First-principles data

amorphous InGaZnO4 quenched at 3 K/ps, O atom (bonded to 2 In and 2 Ga at 1.91 to 2.43 Å), melt-quench model no. 4, without defects | r2SCAN with semicore states (remark: such values missed their lab check; a learned potential made the glass; the sign means little, as η is near 1) | ¹⁷O NMR quadrupolar coupling parameter C_Q 2.67 MHz